| compound | symmetry | case | functional | remark | result |
|---|---|---|---|---|---|
| CsI | Fm-3m | -1.5% (001) biaxial strain | GGA-PBEsol | - | lowest optical-branch frequency at the BZ center (negative for an imaginary mode) 58.98 1/cm |
| MoRu2Ir2Al4 | P3m1 | - | PET-OMat-S (machine-learned potential) | without LO-TO splitting | highest phonon wavenumber at q = 0 (without LO–TO splitting) 333 1/cm |